formula	system	functional	remark	result
β-Si3N4(0001) with respective NH2 and NH surface densities of 6.0 and 6.0 nm⁻²	reaction N-H* + AlBr3 → N-AlBr2* + HBr (first ligand exchange), 1.50 nm² cell	HSE06-D3(BJ)//r²SCAN+rVV10	-	calculated gap of the thin slab with its surface states (before the step) 4.14 eV; highest occupied level of the slab (before the step, relative to vacuum) -4.86 eV; lowest unoccupied level of the slab (before the step, relative to vacuum) -0.72 eV; calculated gap of the thin slab with its surface states (after the step, with any gaseous product gone) 4.77 eV; highest occupied level of the slab (after the step, with any gaseous product gone, relative to vacuum) -6.19 eV; lowest unoccupied level of the slab (after the step, with any gaseous product gone, relative to vacuum) -1.42 eV
silicon (100) surface in the 2×1 reconstruction with one hydrogen atom at each end of every dimer	etch step H2O2(g) → H2O (near the surface, with no covalent bond to it) + O (on the site's neighbour Si and a further Si), with the surface's Si-Si parted (the first reaction of H2O2 near the Si-Si back bond of (*Si)2(*SiH)SiH; biaxially strained by -2%), 1.14 nm² cell	r²SCAN+rVV10	its k-points omit Γ, so the gap may be too wide	calculated gap of the thin slab with its surface states (before the step) 1.65 eV; calculated gap of the thin slab with its surface states (at the transition state) 0.55 eV